According to HISS, a C vacancy near the interface of SiO2 on 4H-SiC(11-20) (2.3 Å into the 4H-SiC from interface 1, at a site bonded to 4 Si) (remark: one site in one model; the carrier is trapped on other atoms nearby; involves a charge that breaks a bond of the interface's own; the same calculation in HSE06 missed its lab check) has a transition level above valence band of 4H-SiC (+2/+1) of 0.28 eV, a transition level above valence band of 4H-SiC (+1/0) of 1.70 eV and a transition level above valence band of 4H-SiC (0/-1) of 2.67 eV.